Simulation summary

1. Ir (#225), randomly placed Ru atoms on Ir sites, 5.8 defects per 100 lattice sites: DFT (PBEsol) shortest distance from Ru to the nearest Ru 2.67 Å, shortest distance from Ru to the nearest Ir 2.67 Å, shortest distance from Ir to the nearest Ir 2.67 Å
2. ferroelectric Pca21-phase HfO$_{2}$ with uncompensated V_O (3.12% of O sites), (001) film strained -2% biaxially, Hf$_{32}$O$_{62}$ model cell, uniform switching in which each polar layer turns spacer and each spacer turns polar: r2SCAN+rVV10 (remark: this method missed its lab check; real films switch at far lower fields) intrinsic coercive field from the path's steepest slope (forward) 19.9 MV/cm, intrinsic coercive field from the path's steepest slope (backward) 16.5 MV/cm
3. zinc blende GaP, Li dopant on a Ga site (LiGa), in the q = -2 charge state: DFT (r2SCAN) Bader charge of P (mean over 4 atoms 2.3 Å from the defect's centre) -0.89 e, Bader charge of Ga (mean over 11 atoms 3.8 Å from the defect's centre) 0.79 e
4. Mo (#229), cleavage through a sheet of interstitial F in the (100) plane, F coverage 2.52 atoms nm⁻² or 1 per 4 primitive 1×1 cells, no net cell charge, cleavage through a 1.58 Å interlayer gap: PBEsol on rescaled r2SCAN geometries (remark: not checked against measurements; may be of another magnetic state) change in the rigid work of separation per F atom (from the pure crystal's) -5.50 eV, peak traction (in rigid separation, estimated at r2SCAN's peak opening) 30.9 GPa, relative change in the peak traction (from the pure crystal's, estimated at r2SCAN's peak opening) -26.9 %